r2SCAN+rVV10 run on RbTl3Br2Cl2 (R-3m) finished: magnetization M = 0.00 μ_B/atom
r2SCANh run on MgBe2H6 (C2) finished: magnetization M = 0.00 μ_B/atom
r2SCAN+rVV10 run on CsPdPO4 (I4/mcm) finished: magnetization M = 0.00 μ_B/atom
r2SCAN meta-GGA run on chalcopyrite Ga0.5Al0.5As (I-42d) finished: magnetization M = 0.00 μ_B/atom
r2SCAN+rVV10 run on Cs5Cd2Tl10 (Amm2) finished: magnetization M = 0.00 μ_B/atom
HSEsol run on HfICl (Pnma) finished: magnetization M = 0.00 μ_B/atom
r2SCAN+D4 run on 1T-RhTe2 (P-3m1) finished: magnetization M = 0.00 μ_B/atom
r2SCAN+rVV10 run on BaSr2Cu3P3 (P-62m) finished: magnetization M = 0.00 μ_B/atom